First-principles data

formula	case	theory	remark	segregation-induced change in GB specific resistance [fΩ m²]	RA product [fΩ m²]	1 − T̄ (T̄ = mean electron transmission probability) [%]	Landauer G/A [×10¹⁵ S/m²]
F-doped Σ13 (510)[001] symmetric tilt grain boundary of bcc Mo	interstitial segregant, 3.95 atoms/nm² of boundary	r2SCAN + Landauer transport	this method missed its lab check on pure metals' clean boundaries; may not be converged	0.675	1.26	60.9	0.4825